Calculated properties

1. (101)-oriented alpha-cristobalite SiO2 with 4.9 Q3 Si-OH surface sites per nm², band of the La-O stretch of O bonded to Hf and La (mixed with the skeletal bend at Hf bonded to three N and O; 2 modes per cell) at the reacting site after the step La-O-H* + Hf(NMe2)4 → La-O-Hf(NMe2)3* + HNMe2 (earlier: LaCp3 binds at O-H and loses Cp as CpH, then H2O replaces the grafted group's Cp with OH, releasing CpH (twice)), lateral cell size 1.6 nm²: DFT (PBEsol) (remark: not checked against measurements; another conformer than in r2SCAN+rVV10; other bonds also changed, which the equation doesn't show; the product may have lower forms; less sure, as it couples to atoms that were held) infrared intensity per cell for polarization perpendicular to the surface 2.2 km/mol